formula	method	remark	result
niobium disilicide (0001) contact to potassium antimonide (10-10)	r2SCAN+rVV10 with HSE06 band edges	this method failed a lab check: a barrier's change between two metals on one substrate	electron injection barrier -0.09 eV; hole injection barrier 0.96 eV
AlxGa1−xN (x = 0.75)/AlxGa1−xN (x = 0.875) heterostructure, (0001) orientation, at the in-plane lattice constant of AlN	HSE06 with spin–orbit coupling	this method failed a lab check: barrier for holes	valence band step from Al0.875Ga0.125N to Al0.75Ga0.25N 0.075 eV
Nb3Al2C(110)/LuMg(110) stack	r2SCAN+rVV10	-	interfacial work of separation 3.09 J/m2; closest atomic contact across the interface 2.27 Å; ΔΦ (Nb3Al2C relative to LuMg) 0.45 eV
amorphous Ga2Zn2O5 on 4H-SiC	r²SCAN	a learned potential made the glass	ρ (insulator) 5.044 g/cc; high-frequency dielectric constant of the insulator 3.634
potassium/Ga2AsSb(001) contact	r²SCAN	-	interface energy -0.73 J/m2
crystalline Ti3ZrC4/a-Al2O3 stack, with 7 interfacial O atoms per nm²	r²SCAN	a learned potential made the glass; this method failed its lab check	WF_eff 4.294 eV
RbTbSe2(10-14) with an iron diarsenide (010) overlayer	r2SCAN+rVV10 with HSE06 band edges	4f levels left out	valence band step from RbTbSe2 to FeAs2 0.24 eV; conduction band step from RbTbSe2 to FeAs2 -0.97 eV
Ni(111) on TiO2(110) (rutile structure)	r2SCAN+rVV10	-	interfacial distance 1.68 Å
4H-SiC covered by a-B0.8Ge0.2O1.6	dielectric-dependent PBE0	a learned potential made the glass	calculated energy gap of the insulator 9.447 eV
1L-WS2 covered by a-Sc0.7Mg0.3O0.82N0.35	dielectric-dependent PBE0	a learned potential made the glass; this method failed its lab check	calculated energy gap of the insulator 4.189 eV
cadmium selenide/Hg0.1875Zn0.8125Se0.125Te0.875 heterostructure, (001) orientation, at the in-plane lattice constant of GaSb	HSE06 with spin–orbit coupling	-	conduction band step from CdSe to Hg0.1875Zn0.8125Se0.125Te0.875 0.773 eV; valence band step from Hg0.1875Zn0.8125Se0.125Te0.875 to CdSe -0.808 eV; calculated E_g(CdSe) 1.388 eV; calculated E_g(Hg0.1875Zn0.8125Se0.125Te0.875) 1.353 eV
pentaniobium trisilicide/3C-SiC(001) contact	r2SCAN with HSE06 band edges	this method failed its lab check	electron injection barrier 0.46 eV; hole injection barrier 1.77 eV
germanium covered by a-La0.6Ba0.4O1.3	r²SCAN	a learned potential made the glass; this method failed its lab check	ρ (insulator) 5.443 g/cc; high-frequency dielectric constant of the insulator 3.773
Ti5Si4(100) contact to tantalum oxynitride (11-1)	r2SCAN+rVV10 with HSE06 band edges	this method failed a lab check: a barrier's change between two metals on one substrate	electron injection barrier 0.61 eV; hole injection barrier 2.47 eV
Hf5Si3/SiGe(110) contact	r²SCAN	-	interface energy 0.83 J/m2
ruthenium aluminide (110) contact to 1L-HfSe2	r2SCAN+rVV10	-	unrelaxed separation energy per unit area 1.115 J/m2; interlayer distance 2.454 Å; contact work function 4.864 eV; vacuum level shift on adding the 2D layer 0.003 eV
lanthanum oxychloride (001)/nickel(110) stack	r2SCAN+rVV10	this method missed its lab check	ion-clamped dielectric constant of the film perpendicular to its plane 3.95
Pm-3n V3Sb(100) on P63mc CdS(11-20)	r2SCAN+rVV10	-	closest atomic contact across the interface 2.27 Å; potential step due to the interface dipole -1.33 eV
InxGa1−xAs (x = 0.625)/indium phosphide heterostructure, (110) orientation, at the in-plane lattice constant of InP	HSE06 with spin–orbit coupling	-	conduction band step from In0.625Ga0.375As to InP 0.346 eV; valence band step from InP to In0.625Ga0.375As 0.486 eV; calculated E_g(In0.625Ga0.375As) 0.553 eV; calculated E_g(InP) 1.384 eV
AlxGa1−xAs (x = 0.75)/germanium heterostructure, (110) orientation, at the in-plane lattice constant of Cd0.1875Mg0.8125S	HSE06 with spin–orbit coupling	this method failed a lab check: barrier for electrons	conduction band step from Al0.75Ga0.25As to Ge -0.262 eV
lanthanum tristannide/InGaAs2(001) contact	r²SCAN	-	interface energy -0.15 J/m2
trigonal silica(10-10)/molybdenum mononitride (11-20) stack	r2SCAN+rVV10	this method missed its lab check	out-of-plane static dielectric constant of the film 4.60
indium antimonide (111)A with a cubic zirconia(111) overlayer	r2SCAN+rVV10 with HSE06 band edges	-	valence band step from InSb to ZrO2 -4.22 eV; conduction band step from InSb to ZrO2 0.69 eV
niobium(110)/FeAl3Si2(100) stack	r2SCAN+rVV10	-	interfacial work of separation 3.79 J/m2; closest atomic contact across the interface 2.56 Å; ΔΦ (Nb relative to FeAl3Si2) -0.05 eV
strontium zirconate/BaxPb1−xSnO3 (x = 0.5) heterostructure, (001) orientation, at the in-plane lattice constant of SrZrO3	a dielectric-dependent hybrid with spin–orbit coupling	-	valence band step from Ba0.5Pb0.5SnO3 to SrZrO3 -0.366 eV; calculated E_g(SrZrO3) 5.925 eV; calculated E_g(Ba0.5Pb0.5SnO3) 3.018 eV
KInTe2(110) with a potassium aurate (001) overlayer	r2SCAN+rVV10 with HSE06 band edges	-	valence band step from KInTe2 to KAuO2 -0.94 eV; conduction band step from KInTe2 to KAuO2 0.35 eV
Mn3Ta on amorphous Al2O3	r²SCAN	a learned potential made the glass	work function Φ of the detached electrode 4.009 eV; unrelaxed interfacial separation energy per unit area 2.667 J/m2
calcium/6H-SiC(000-1) contact	r²SCAN	-	interface energy 0.92 J/m2
gallium nitride covered by a-Sc0.9Ba0.1O1.45	dielectric-dependent PBE0	a learned potential made the glass	calculated energy gap of the insulator 5.879 eV
Zr3Te(110)/aluminum arsenide (110) stack	r2SCAN+rVV10	this method failed a lab check: work of separation	interfacial work of separation 3.06 J/m2
P63/mmc Ti2AlN(0001) on I4122 CdAs2(100)	r2SCAN+rVV10 with HSE06 band edges	this method failed a lab check: a barrier's change between two metals on one substrate	electron injection barrier 0.02 eV; hole injection barrier 0.89 eV
Fm-3m SrF2(110) on P4mm BaTiO3(110)	r2SCAN+rVV10 with HSE06 band edges	-	valence band step from BaTiO3 to SrF2 -3.11 eV; conduction band step from BaTiO3 to SrF2 2.68 eV